DFT results

Within DFT-r2SCAN, a threefold-coordinated Si atom with one dangling bond and three Si neighbours, near the interface between HfSiO4 and Si(001) (0.6 Å into the Si from interface 1, the upper (001) face of Si against HfSiO4, total charge 0, reaction: Si• + HCl → Si-Cl + H) (remark: one path at one site in one model; not checked against measurements) is found to have a reaction energy at infinite separation of reactants and products of 1.09 eV. Within LC-ωPBE, a Si_3≡Si• centre near the interface of SiO2 on Si0.75Ge0.25(001) strained to Si (0.8 Å into the Si0.75Ge0.25 from interface 2, total charge 0, reaction: Si• + H2 → Si-H + H) (remark: one path at one site in one model; an end point may not be fully relaxed; the same calculation in HSE06 missed its lab check) is found to have a reaction energy at infinite separation of reactants and products of 1.03 eV. Within LC-ωPBE, a Ga dangling bond (back-bonds to two As and one O) near Al2O3 on In0.5Ga0.5As(001) with a cation-terminated surface (0.5 Å into the In0.5Ga0.5As from interface 1, the upper cation-terminated (001) face of In0.5Ga0.5As against Al2O3, total charge 0, reaction: Ga• + HCl → Ga-Cl + H) (remark: one path at one site in one model; not checked against measurements) is found to have a reaction energy at infinite separation of reactants and products of 0.37 eV. a Si•(O₂Si) dangling bond near the Si(111)/SiO2 boundary (1.4 Å into the amorphous SiO2 from interface 1, total charge 0, reaction: Si• + HCl → Si-Cl + H) was studied in r²SCAN+rVV10 (remark: one path at one site in one model; not checked against measurements), where its reaction energy at infinite separation of reactants and products equals -0.30 eV. Within DFT-HSE06, a Ge dangling bond (backed by two Ge and one O) near the interface of Al2O3 on Ge(001) (0.3 Å into the Ge from interface 2, the lower (001) face of Ge against Al2O3, total charge 0, reaction: Ge• + HF → Ge-F + H) (remark: one path at one site in one model; not checked against measurements) is found to have a reaction energy at infinite separation of reactants and products of 1.83 eV. a threefold-coordinated Ge atom with one dangling bond and three Ge neighbours, near the interface between GeO2 and Ge(001) (1.5 Å into the Ge from interface 2, total charge 0, reaction: Ge• + H2 → Ge-H + H) was studied in LC-ωPBE (remark: one path at one site in one model; not checked against measurements), where its reaction energy at infinite separation of reactants and products equals 1.22 eV.